First-principles data

## Zr2GaC (space group R3m), Ge dopant on a Ga site (GeGa), 1 in 7
r²SCAN results
lattice constant a: 3.320 Å
lattice constant c: 21.32 Å
mean distance from the doped site to its 13 nearest neighbours: 3.232 Å
change in volume per atom: -0.484 %

## NbW3Si8 (space group P4/mmm), Zn dopant on a Si site (ZnSi) (site 4 of 4), 1 in 32
r²SCAN results
lattice constant a: 3.218 Å
lattice constant c: 15.91 Å
mean distance from the doped site to its 10 nearest neighbours: 2.679 Å
change in volume per atom: 0.332 %

## SrLaAu3 (space group Cmcm), (001) surface, 4.6 Å film
PET-MAD-S 1.6 (machine-learned potential) results
surface energy: 0.88 J/m²

## ScAlTe3 (space group R-3)
WC results
volume: 27.6 Å³ per atom

## Ga2AlP2As (space group P3m1), Sn dopant on a P site (SnP) (site 3 of 4), 1 in 12
HSE06 results
calculated widest gap near the Fermi level: 1.456 eV
calculated gap between filled and empty levels: 0.000 eV

## TaIr2 (space group Cmmm), (010) face, 18.0 Å film
r²SCAN results
work function: 5.07 eV

## YSc3In3N7 (space group Cm)
r²SCAN results
lattice constant a: 14.35 Å
lattice constant b: 3.290 Å
lattice constant c: 7.953 Å

## Ba3MgGe2 (space group Ibam), (010) face, 7.7 Å film
HSE06 results
electron affinity: 1.69 eV

## CrSCl (chromium thiochloride) (space group Pmmn)
rVV10 results
net magnetic moment: 1.00 μB per atom

## Ba2Sb2As3P (space group P1)
HSE06 results
calculated band gap: 0.00 eV

## kesterite-type CZGeS, Pt dopant on a Zn site (PtZn), 1 in 5
PBEsol+SOC results
remark: doubtful
net spin moment of the cell: 0.280 μB
largest spin moment on one atom: 0.074 μB
largest orbital moment on one atom, in size: 0.024 μB

## SrCaGaSi (space group Amm2), Sc dopant on a Ca site (ScCa), 1 in 7
vdW-DF2 results
remark: doubtful: it includes the strain energy of another functional's geometry
substitution energy: 0.49 eV